Simulation summary

Ag3CdNiSe4 (P-43m), spins alternating (110) planes by PBEsol (remark: doubtful: it includes the strain energy of another functional's geometry) → energy relative to the ferromagnetic start 1.12 meV per Ni atom